Simulation summary

At the r2SCAN ΔSCF level, an O atom (neighbours Zn at 1.93 Å (which has 4 O), In at 2.07 Å (6 O), In at 2.10 Å (5 O)) in amorphous indium-zinc oxide (5:1 In:Zn) (sample 6, generated by quenching, no defect introduced) (remark: not checked against measurements; a learned potential made the glass) shows an O 1s binding energy relative to the average for oxygen in the defect-free film of -0.22 eV.